1. amorphous In-Zn oxide (In:Zn = 1:1), O atom (bonded to 3 In and 1 Zn; 3.56 Å from the defect) at an O vacancy with one H 2.0 Å away (charge -1; as H on metal; the missing O was bonded to 3 In and 1 Zn; the metals nearest to the vacant site are Zn at 1.5 Å, In at 2.0 Å, In at 2.3 Å, In at 2.8 Å and In at 3.0 Å): r2SCAN (remark: not checked against measurements; a learned potential made the glass; it may ionize in a larger cell; metals trap two of the electrons, and in HSE06 such forms are almost never as stable as charge +1; without the cell's charged background, about 0.2 eV higher per unit of positive charge; with the core hole its sign may differ) O 1s XPS binding energy shift (initial-state approximation) referenced to the mean of all O sites in the defect-free film 0.07 eV, O 1s binding energy shift without final-state effects, relative to the same atom in the absence of the defect -0.26 eV
2. amorphous indium-gallium oxide (3:1 In:Ga), O atom (bonded to 3 In; to 4 In without the defect; 3.35 Å from the defect) at interstitial H (charge -1; as a hydroxyl; nearest metals In at 2.6 Å, In at 2.6 Å, In at 3.0 Å, In at 3.0 Å and Ga at 3.2 Å): r2SCAN (remark: not checked against measurements; a learned potential made the glass; it may ionize in a larger cell; metals trap two of the electrons, and in HSE06 such forms are almost never as stable as charge +1; includes a lasting rearrangement of the glass; without the cell's charged background, about 0.2 eV higher per unit of positive charge; with the core hole its sign may differ) O 1s XPS binding energy shift (initial-state approximation) referenced to the mean of all O sites in the defect-free film -0.05 eV, O 1s binding energy shift without final-state effects, relative to the same atom in the absence of the defect -0.52 eV
3. amorphous indium-zinc oxide (2:1 In:Zn), O atom (bonded to 3 In and 1 Zn; 3.88 Å from the defect) at interstitial H (charge -1; as H on metal; nearest metals Zn at 1.6 Å, Zn at 1.7 Å, In at 2.9 Å, In at 3.3 Å and Zn at 3.6 Å): r2SCAN (remark: not checked against measurements; a learned potential made the glass; usually not the lowest form at this charge; includes a lasting rearrangement of the glass; without the cell's charged background, about 0.2 eV higher per unit of positive charge; with the core hole its sign may differ) O 1s XPS binding energy shift (initial-state approximation) referenced to the mean of all O sites in the defect-free film 0.21 eV, O 1s binding energy shift without final-state effects, relative to the same atom in the absence of the defect 0.07 eV
4. amorphous gallium-zinc oxide (5:1 Ga:Zn), O atom (bonded to 2 Ga and 1 Zn; 3.77 Å from the defect) at interstitial H (charge +1; as a hydroxyl; nearest metals Ga at 2.4 Å, Ga at 2.5 Å, Ga at 2.5 Å, Zn at 3.0 Å and Ga at 3.1 Å): r2SCAN (remark: not checked against measurements; a learned potential made the glass; without the cell's charged background, about 0.2 eV higher per unit of positive charge; with the core hole its sign may differ) O 1s XPS binding energy shift (initial-state approximation) referenced to the mean of all O sites in the defect-free film 0.01 eV, O 1s binding energy shift without final-state effects, relative to the same atom in the absence of the defect 0.07 eV
5. amorphous In2O3, O atom (bonded to 4 In; 2.78 Å from the defect) at an O vacancy (charge 0; the missing O was bonded to 3 In; nearest metals In at 1.8 Å, In at 2.0 Å, In at 2.6 Å, In at 3.5 Å and In at 3.8 Å): r2SCAN (remark: not checked against measurements; a learned potential made the glass; the structure isn't a minimum in HSE06; with the core hole its sign may differ) O 1s XPS binding energy shift (initial-state approximation) referenced to the mean of all O sites in the defect-free film -0.02 eV, O 1s binding energy shift without final-state effects, relative to the same atom in the absence of the defect 0.22 eV
6. amorphous mixed oxide of indium, gallium and zinc in the atomic proportions 4:1:1, O atom (bonded to 3 In and 1 Ga; 2.77 Å from the defect) at an O vacancy holding two H (charge 0; as two H on metals; the missing O was bonded to 3 In and 1 Zn; nearest metals In at 2.2 Å, Zn at 2.2 Å, In at 2.3 Å, In at 2.5 Å and Ga at 3.2 Å): r2SCAN (remark: not checked against measurements; a learned potential made the glass; with the core hole its sign may differ) O 1s XPS binding energy shift (initial-state approximation) referenced to the mean of all O sites in the defect-free film 0.32 eV, O 1s binding energy shift without final-state effects, relative to the same atom in the absence of the defect -0.10 eV
7. amorphous gallium-zinc oxide (2:1 Ga:Zn), O atom (bonded to 3 Ga and 1 Zn; 3.02 Å from the defect) at an O vacancy (charge 0; the missing O was bonded to 3 Ga; nearest metals Ga at 1.5 Å, Ga at 1.9 Å, Ga at 2.2 Å, Ga at 3.1 Å and Zn at 3.4 Å): r2SCAN (remark: not checked against measurements; a learned potential made the glass; includes a lasting rearrangement of the glass; with the core hole its sign may differ) O 1s XPS binding energy shift (initial-state approximation) referenced to the mean of all O sites in the defect-free film -0.25 eV, O 1s binding energy shift without final-state effects, relative to the same atom in the absence of the defect -0.17 eV
8. amorphous indium-zinc oxide (5:1 In:Zn), O atom (bonded to 3 In and 1 Zn; 2.83 Å from the defect) at an O vacancy (charge 0; the missing O was bonded to 3 In; nearest metals In at 1.7 Å, In at 1.8 Å, In at 2.1 Å, In at 3.5 Å and In at 3.8 Å): r2SCAN (remark: not checked against measurements; a learned potential made the glass; it may ionize in a larger cell; with the core hole its sign may differ) O 1s XPS binding energy shift (initial-state approximation) referenced to the mean of all O sites in the defect-free film 0.04 eV, O 1s binding energy shift without final-state effects, relative to the same atom in the absence of the defect 0.20 eV
9. Ga$_{2}$O$_{3}$ (amorphous), O atom (bonded to 3 Ga; 2.83 Å from the defect) at an O vacancy holding one H (charge +1; as H on metal; the missing O was bonded to 3 Ga; nearest metals Ga at 1.9 Å, Ga at 1.9 Å, Ga at 2.2 Å, Ga at 3.2 Å and Ga at 3.4 Å): r2SCAN (remark: not checked against measurements; a learned potential made the glass; without the cell's charged background, about 0.2 eV higher per unit of positive charge; with the core hole its sign may differ) O 1s XPS binding energy shift (initial-state approximation) referenced to the mean of all O sites in the defect-free film 0.16 eV, O 1s binding energy shift without final-state effects, relative to the same atom in the absence of the defect 0.13 eV
10. amorphous In-Ga-Zn oxide (In:Ga:Zn = 5:1:6), O atom (bonded to 2 In and 2 Zn; 3.01 Å from the defect) at an O vacancy (charge 0; the missing O was bonded to 4 Zn; nearest metals Zn at 1.6 Å, Zn at 1.6 Å, Zn at 1.7 Å, Zn at 2.1 Å and Ga at 3.5 Å): r2SCAN (remark: not checked against measurements; a learned potential made the glass; with the core hole its sign may differ) O 1s XPS binding energy shift (initial-state approximation) referenced to the mean of all O sites in the defect-free film 0.32 eV, O 1s binding energy shift without final-state effects, relative to the same atom in the absence of the defect 0.05 eV
11. amorphous mixed oxide of indium, gallium and zinc in the atomic proportions 1:3:6, O atom (bonded to 2 Ga and 2 Zn; 2.53 Å from the defect) at an O vacancy (charge +2; the missing O was bonded to 1 Ga and 2 Zn; nearest metals Zn at 1.8 Å, Ga at 2.4 Å, Zn at 2.5 Å, Zn at 2.7 Å and Ga at 2.8 Å): r2SCAN (remark: not checked against measurements; a learned potential made the glass; includes a lasting rearrangement of the glass; without the cell's charged background, about 0.2 eV higher per unit of positive charge; with the core hole its sign may differ) O 1s XPS binding energy shift (initial-state approximation) referenced to the mean of all O sites in the defect-free film 0.86 eV, O 1s binding energy shift without final-state effects, relative to the same atom in the absence of the defect 0.31 eV
12. amorphous mixed oxide of indium, gallium and zinc in the atomic proportions 2:3:1, O atom (bonded to 1 In and 3 Ga; to 1 In and 2 Ga without the defect; 3.44 Å from the defect) at interstitial H (charge -1; as a hydroxyl; nearest metals Zn at 2.3 Å, Zn at 2.4 Å, In at 2.6 Å, Ga at 2.6 Å and Ga at 2.7 Å): r2SCAN (remark: not checked against measurements; a learned potential made the glass; metals trap two of the electrons, and in HSE06 such forms are almost never as stable as charge +1; includes a lasting rearrangement of the glass; without the cell's charged background, about 0.2 eV higher per unit of positive charge; with the core hole its sign may differ) O 1s XPS binding energy shift (initial-state approximation) referenced to the mean of all O sites in the defect-free film 0.06 eV, O 1s binding energy shift without final-state effects, relative to the same atom in the absence of the defect 0.31 eV
13. amorphous In-Ga-Zn oxide (In:Ga:Zn = 1:2:1), O atom (bonded to 1 In, 2 Ga and 1 Zn; 3.49 Å from the defect) at interstitial H (charge -1; as H on metal; nearest metals Ga at 1.6 Å, Ga at 1.8 Å, Ga at 2.8 Å, In at 3.0 Å and Ga at 3.2 Å): r2SCAN (remark: not checked against measurements; a learned potential made the glass; usually not the lowest form at this charge; without the cell's charged background, about 0.2 eV higher per unit of positive charge; with the core hole its sign may differ) O 1s XPS binding energy shift (initial-state approximation) referenced to the mean of all O sites in the defect-free film -0.04 eV, O 1s binding energy shift without final-state effects, relative to the same atom in the absence of the defect -0.14 eV
14. amorphous indium-gallium oxide (1:5 In:Ga), O atom (bonded to 3 Ga; 2.50 Å from the defect) at interstitial H (charge -1; as H on metal; nearest metals Ga at 1.6 Å, Ga at 2.3 Å, Ga at 2.4 Å, Ga at 2.8 Å and Ga at 3.0 Å): r2SCAN (remark: not checked against measurements; a learned potential made the glass; usually not the lowest form at this charge; without the cell's charged background, about 0.2 eV higher per unit of positive charge; with the core hole its sign may differ) O 1s XPS binding energy shift (initial-state approximation) referenced to the mean of all O sites in the defect-free film -0.75 eV, O 1s binding energy shift without final-state effects, relative to the same atom in the absence of the defect -0.02 eV
15. amorphous mixed oxide of indium, gallium and zinc in the atomic proportions 3:1:1, O atom (bonded to 2 In and 1 Ga; to 3 In and 1 Ga without the defect; 3.41 Å from the defect) at an O vacancy holding one H (charge -1; as H on metal; the missing O was bonded to 4 In; nearest metals In at 2.2 Å, In at 2.3 Å, In at 2.5 Å, In at 2.6 Å and Ga at 3.5 Å): r2SCAN (remark: not checked against measurements; a learned potential made the glass; it may ionize in a larger cell; metals trap two of the electrons, and in HSE06 such forms are almost never as stable as charge +1; without the cell's charged background, about 0.2 eV higher per unit of positive charge; with the core hole its sign may differ) O 1s XPS binding energy shift (initial-state approximation) referenced to the mean of all O sites in the defect-free film 0.13 eV, O 1s binding energy shift without final-state effects, relative to the same atom in the absence of the defect -0.12 eV
16. amorphous indium-zinc oxide (1:5 In:Zn), O atom (bonded to 1 In and 3 Zn; to 1 In and 4 Zn without the defect; 2.90 Å from the defect) at interstitial H (charge -1; as H on metal; nearest metals Zn at 1.6 Å, Zn at 1.7 Å, Zn at 2.9 Å, Zn at 3.2 Å and Zn at 3.2 Å): r2SCAN (remark: not checked against measurements; a learned potential made the glass; usually not the lowest form at this charge; includes a lasting rearrangement of the glass; without the cell's charged background, about 0.2 eV higher per unit of positive charge; with the core hole its sign may differ) O 1s XPS binding energy shift (initial-state approximation) referenced to the mean of all O sites in the defect-free film -0.07 eV, O 1s binding energy shift without final-state effects, relative to the same atom in the absence of the defect -0.39 eV
17. amorphous mixed oxide of indium, gallium and zinc in the atomic proportions 4:2:3, O atom (bonded to 1 In and 2 Ga; 3.19 Å from the defect) at an O vacancy (charge 0; the missing O was bonded to 2 In and 1 Zn; nearest metals In at 1.8 Å, Zn at 2.0 Å, In at 2.1 Å, In at 3.5 Å and Ga at 3.5 Å): r2SCAN (remark: not checked against measurements; a learned potential made the glass; with the core hole its sign may differ) O 1s XPS binding energy shift (initial-state approximation) referenced to the mean of all O sites in the defect-free film -0.29 eV, O 1s binding energy shift without final-state effects, relative to the same atom in the absence of the defect -0.11 eV
18. InGaZnO$_{4}$ (amorphous), O atom (bonded to 2 Ga and 1 Zn; 3.54 Å from the defect) at an O vacancy (charge +2; the missing O was bonded to 3 In; nearest metals In at 2.1 Å, In at 2.2 Å, In at 2.4 Å, Ga at 3.2 Å and In at 3.3 Å): r2SCAN (remark: not checked against measurements; a learned potential made the glass; without the cell's charged background, about 0.2 eV higher per unit of positive charge; with the core hole its sign may differ) O 1s XPS binding energy shift (initial-state approximation) referenced to the mean of all O sites in the defect-free film 0.48 eV, O 1s binding energy shift without final-state effects, relative to the same atom in the absence of the defect 0.20 eV
19. amorphous In-Zn oxide (In:Zn = 1:2), O atom (of a hydroxyl; neighbours Zn at 2.07 Å (which has 5 O), Zn at 2.13 Å (4 O), In at 2.36 Å (6 O); H at 0.968 Å; 0.97 Å from the defect) at interstitial H (charge +1; as a hydroxyl; nearest metals Zn at 2.5 Å, Zn at 2.5 Å, Zn at 2.7 Å, Zn at 2.7 Å and In at 2.8 Å): r2SCAN (remark: not checked against measurements; a learned potential made the glass; without the cell's charged background, about 0.2 eV higher per unit of positive charge; with the core hole its sign may differ) O 1s XPS binding energy shift (initial-state approximation) referenced to the mean of all O sites in the defect-free film 0.72 eV, O 1s binding energy shift without final-state effects, relative to the same atom in the absence of the defect 0.84 eV
20. amorphous mixed oxide of indium, gallium and zinc in the atomic proportions 3:1:2, interstitial H (charge -1): r2SCAN (remark: not checked against measurements; a learned potential made the glass; without the cell's charged background, about 0.2 eV higher per unit of positive charge; with the core hole its sign may differ; some sites aren't minima in HSE06; some sites include a lasting rearrangement of the glass; most sites probably have a lower form) initial-state O 1s binding energy shift (averaged over O atoms within 4 Å of the defect, relative to the same atoms in the defect-free structure, mean of 28 sites) -0.10 eV, defect-induced change in the average initial-state 1s binding energy of the same oxygen atoms within 4 Å of the defect (minimum across 28 sites) -0.26 eV, O 1s core-level shift ΔE$_{B}$ in the initial-state approximation, averaged over all O within 4 Å of the defect and referenced to those atoms without the defect (highest value among 28 sites) 0.01 eV
21. amorphous Ga-Zn oxide (Ga:Zn = 1:1), O atom (bonded to 3 Ga; 2.21 Å from the defect) at an O vacancy holding one H (charge +1; as H on metal; the missing O was bonded to 2 Ga and 1 Zn; nearest metals Ga at 1.5 Å, Ga at 2.1 Å, Zn at 2.3 Å, Ga at 3.3 Å and Ga at 3.4 Å): r2SCAN (remark: not checked against measurements; a learned potential made the glass; without the cell's charged background, about 0.2 eV higher per unit of positive charge; with the core hole its sign may differ) O 1s XPS binding energy shift (initial-state approximation) referenced to the mean of all O sites in the defect-free film 0.70 eV, O 1s binding energy shift without final-state effects, relative to the same atom in the absence of the defect 0.42 eV
22. amorphous indium-gallium oxide (2:1 In:Ga), O atom (bonded to 1 In and 2 Ga; 3.59 Å from the defect) at an O vacancy (charge +2; the missing O was bonded to 2 In and 1 Ga; nearest metals Ga at 2.0 Å, In at 2.3 Å, In at 2.6 Å, Ga at 2.9 Å and Ga at 3.7 Å): r2SCAN (remark: not checked against measurements; a learned potential made the glass; without the cell's charged background, about 0.2 eV higher per unit of positive charge; with the core hole its sign may differ) O 1s XPS binding energy shift (initial-state approximation) referenced to the mean of all O sites in the defect-free film 0.12 eV, O 1s binding energy shift without final-state effects, relative to the same atom in the absence of the defect 0.38 eV
23. amorphous mixed oxide of indium, gallium and zinc in the atomic proportions 3:2:1, O atom (of a hydroxyl; neighbours Ga at 1.88 Å (which has 4 O), Zn at 2.07 Å (5 O); H at 0.969 Å; 0.97 Å from the defect) at interstitial H (charge +1; as a hydroxyl; nearest metals Ga at 2.4 Å, Zn at 2.5 Å, Ga at 2.8 Å, Zn at 2.9 Å and Ga at 3.1 Å): r2SCAN (remark: not checked against measurements; a learned potential made the glass; without the cell's charged background, about 0.2 eV higher per unit of positive charge; with the core hole its sign may differ) O 1s XPS binding energy shift (initial-state approximation) referenced to the mean of all O sites in the defect-free film 0.76 eV, O 1s binding energy shift without final-state effects, relative to the same atom in the absence of the defect 0.67 eV
24. amorphous In-Ga-Zn oxide (In:Ga:Zn = 2:1:3), O atom (bonded to 4 Zn; 2.51 Å from the defect) at an O vacancy holding one H (charge -1; as H on metal; the missing O was bonded to 2 In and 2 Zn; nearest metals In at 1.4 Å, In at 2.3 Å, Zn at 2.4 Å, Zn at 3.1 Å and Zn at 3.1 Å): r2SCAN (remark: not checked against measurements; a learned potential made the glass; it may ionize in a larger cell; metals trap two of the electrons, and in HSE06 such forms are almost never as stable as charge +1; without the cell's charged background, about 0.2 eV higher per unit of positive charge; with the core hole its sign may differ) O 1s XPS binding energy shift (initial-state approximation) referenced to the mean of all O sites in the defect-free film -0.14 eV, O 1s binding energy shift without final-state effects, relative to the same atom in the absence of the defect -0.48 eV